DFT results

Task: estimate the r2SCAN on HSE06 geometries result for In on Si's site next to a vacancy of Si in diamond cubic Si in Fd-3m (charge -2, spin 1/2, about C2h symmetry, nucleus: Si with 3 Si at 2.34 to 2.39 Å and 1 In at 2.83 Å, with the most spin, mean of 4 alike).
Answer: net spin on the atom (in its Voronoi cell) 0.149 electrons